Calculated properties

A Pt-for-Al substitution in wurtzite AlN (P6₃mc) (charge -1, spin 1, about Cs symmetry, nucleus: N with 3 Al at 1.82 to 1.85 Å and 1 Pt at 2.17 Å, 2.17 Å from the atom with the most spin, mean of 2 alike) was studied in r²SCAN on HSE06 geometries (remark: in a test radical the isotropic part was over 25% off the all-electron value), where its isotropic ¹⁴N hyperfine coupling a equals 11.3 MHz and its axial ¹⁴N hyperfine coupling b (A∥ = a + 2b) equals 4.07 MHz.

A Rh-for-Ga substitution in wurtzite GaN (P6₃mc) (charge -1, spin 3/2, about C3v symmetry, nucleus: N with 3 Ga at 1.90 Å and 1 Rh at 2.13 Å, 2.13 Å from the atom with the most spin, mean of 4 alike) was studied in PBEsol on HSE06 geometries, where its isotropic ¹⁴N hyperfine coupling a equals 6.94 MHz, its axial ¹⁴N hyperfine coupling b (A∥ = a + 2b) equals 1.96 MHz, its quadrupole coupling eQVzz/h of ¹⁴N equals -0.26 MHz and its net spin on the atom (in its Voronoi cell) equals 0.191 electrons.